crystal  system  theory  remark  result
dehydrated a-SiO2 (1.4 free OH nm⁻², strained and exposed Si)  reaction GeCl4 → GeCl3* + Cl*, 1.45 nm² supercell  r2SCAN+rVV10  one patch of a glass that a learned potential made; the slab has a lower form  Bader charge on the reacting Si atom in the transition state 3.30 e; Bader charge on the reacting O atom in the transition state -1.60 e; Bader charge on the reacting Ge atom in the transition state 2.01 e; Bader charge on the reacting Cl atom in the transition state -0.57 e
β-Si3N4(0001) with 6.0 NH2 and 6.0 NH per nm²  etch step (*N)2(*NH)SiBr + HF(g) + H2O(g) → (*N)2(*NH)SiF + HBr(g) + H2O(g) (HF replacing Br, with H2O as the proton's relay), 1.50 nm² cell  r2SCAN+rVV10  the saddle covers only part of the step; charges from the smooth valence density  Bader charge on the reacting Si in the TS 2.96 e; Bader charge on the reacting Br in the TS -0.74 e; Bader charge on the reacting F in the TS -0.82 e; Bader charge on the reacting O in the TS -1.31 e
otherwise H-covered 4H-SiC(000-1)  reaction SiHCl(g) → SiHCl* (addition to dangling bonds; the Si atom bridges the two sites) at two neighbouring top atoms (bare C and bare C), 0.98 nm² surface cell  r2SCAN+rVV10  the saddle may be that of another motion  Bader charge on the reacting Si atom in the transition state 2.13 e